DFT results

When a Ga-site vacancy in wurtzite GaN (charge -2, spin 1/2, about Cs symmetry, nucleus: Ga with 4 N at 1.85 to 1.98 Å, 3.86 Å from the atom with the most spin, mean of 2 alike) is calculated with r2SCAN on HSE06 geometries (remark: the isotropic part lacks core polarization; in a test radical the isotropic part was over 25% off the all-electron value), the ⁶⁹Ga isotropic hyperfine coupling is -8.27 MHz and the dipolar hyperfine coupling T(⁶⁹Ga) (A∥ = A_iso + 2T) is 0.28 MHz.